Computed values

bare Cu(111) slab, surface Cu atom (bonded to 2 H and 9 Cu; 0.1 Å above the adsorbate-free surface's top heavy atom) beside reacted GeH2 (split into Ge (on Cu) and 2 × H (on Cu)), adsorbed at a surface density of 1.14 × 10¹⁴ per cm² by r2SCAN+rVV10 (remark: other products may be lower) -> shortest Cu–H bond 1.72 Å, length of the longest copper–hydrogen bond 1.73 Å, min. Cu-Cu bond distance 2.51 Å, maximum Cu–Cu bond length 2.58 Å